First-principles data

Within r2SCAN+U, monoclinic lithium cobalt phosphate in Cc is found to have a volumetric mass density of 3.18 g cm⁻³ and an E_hull (compound itself excluded from the hull) of 6 meV/atom.

The (101) surface of Sr3Ga2P4 in C2/c was studied in r²SCAN, where its ionization energy equals 3.86 eV.